Simulation summary

compound, symmetry, case, method, remark, result
Sc₂ZrPd₃, P4/mmm, -, MACE-MPA-0 (machine-learned potential), -, incompressibility 109 GPa
FrPtF6, R-3m, +2% biaxial strain in the (0001) plane, r²SCAN-L, -, mean atomic volume 18.7 Å^3/atom
Sr₂PdCuN, P4/mmm, -, DFT-HSE06, -, ΔE_f -0.46 eV/atom
Ba₂Zn₂BiSbF₂, P4mm, -, PET-MAD-S 1.6 (machine-learned potential), without LO-TO splitting, highest Γ-point phonon frequency 238 cm-1
MgScPtCu, F4̄3m, -, DFT-r2SCAN, -, ΔE_f -0.73 eV/atom
GeCu₂O₄, Fddd, +2% biaxial (110) strain at constant perpendicular cell length, CHGNet 0.3.0 (machine-learned potential), -, wavenumber of the lowest-lying optical phonon at the Brillouin zone centre (negative if imaginary) 84.49 cm-1
W₃Cr, Pm3̄n, -, DFT-r2SCAN, -, mean atomic volume 15.0 Å^3/atom
KScSe₂, P3̄m1, -, DFT-r2SCAN, without LO-TO splitting, highest Γ-point phonon frequency 288 cm-1
V₂MoCr, Immm, -, DFT-r2SCAN, -, mean atomic volume 13.2 Å^3/atom
Sc₂LaNi, P4mm, -, DFT-PBEsol, -, mean atomic volume 22.3 Å^3/atom
K₂AcAlSe₄, P2/m, -, DFT-HSE06, -, theoretical minimum direct energy gap 1.535 eV
MgZn4S5, R3m, -, DFT-PBEsol, -, static dielectric constant ε_0 8.6
Ta₂Se₃, P2₁/m, -, DFT-PBEsol, -, mean atomic volume 19.4 Å^3/atom
WFe₂Ni, I4/mmm, -, DFT-PBEsol, -, total magnetic moment per atom 0.67 Bohr magnetons per atom
TaMoB2, Amm2, -, DFT-r2SCAN, -, ΔE_f -0.71 eV/atom
LiCa₄B₃N₆, Im3̄m, -, SCAN, -, theoretical minimum direct energy gap 3.455 eV
CuCrSe2, R3m, at 10 GPa, HSE12, doubtful, theoretical E_g 0.87 eV
SnGe₅, P6₃mc, -, PET-OMAD-S (machine-learned potential), -, ΔE_f 0.04 eV/atom
MnGaGe, P4/nmm, +2.25% shear strain between [110] and [001], DFT-r2SCAN, without LO-TO splitting, highest Γ-point phonon frequency 257 cm-1
HfZrSe₃Te, P3m1, under uniaxial strain of -1.5% in the [11̄00] direction, HSE06+D3(BJ), -, mean atomic volume 24.5 Å^3/atom
Si₂CGe, P4̄m2, under uniaxial strain of -0.5% in the [100] direction, DFT-r2SCAN, -, unit-cell edge length c 9.951 Å; D_calc 3.887 g/cm³; avg. NN distance r_NN 2.106 Å; minimum distance from Ge to its nearest neighbors 2.287 Å; longest Ge bond length in the first coordination shell 2.303 Å; mean lateral strain ε_lat 0.108 %
Mn2BiSe, C2/m, -, DFT-r2SCAN, -, a 6.755 Å; unit cell dimension b 3.902 Å; unit-cell edge length c 7.152 Å; D_calc 7.384 g/cm³; avg. NN distance r_NN 2.774 Å; mean Se–neighbor distance (6 nearest neighbors) 2.727 Å
SnGe₄SiN₈, R3m, -, DFT-r2SCAN, -, direction-averaged hole mass m_h (harmonic mean) 0.730 mₑ
Co7Al, Fm-3m, +0.75% uniaxial strain along [001], DFT-r2SCAN, without LO-TO splitting, highest Γ-point phonon frequency 379 cm-1